DFT results

crystal; space group; theory; result
Cd3BeSe4; R3m; GGA-PBEsol; θ_D from elastic constants 201.1 K
Rb2PbCd2Se4; C2/m; TASK; median ħω of optical transitions 5.814 eV